| Compound | Symmetry | Functional | Calculated band gap [eV] |
|---|---|---|---|
| TlAlTe2 | I-4m2 | hybrid DFT (HSE06) | 0.95 |
| Y3Mn2As2F7 | Immm, No. 71 | r2SCAN+U | 1.19 |
| CoF3 | C2/c | r2SCANh | 2.90 |
| Na2Ga2O3 | C2/m, No. 12 | hybrid DFT (HSE06) | 3.70 |